First-principles data

When Al3RuSn2Y3 (P-62m) (constrained to the Sc3RuAl3Sn2 lattice) is calculated with DFT-LDA, the average DOS within approximately ±0.2 eV of the Fermi level is 0.400 states/eV per atom.
When C2Hf2NZr (I4mm) is calculated with HSE, the average DOS within approximately ±0.2 eV of the Fermi level is 0.163 states/eV per atom.
We ran HSE12+SOC on Mn2Ta (I4/mmm) and found that its average DOS within approximately ±0.2 eV of the Fermi level is 0.443 states/eV per atom and its average Fermi velocity is 4.683 10⁵ m/s.
When AlAsBiP (P-4m2) is calculated with HSE, the average DOS within approximately ±0.2 eV of the Fermi level is 0.101 states/eV per atom.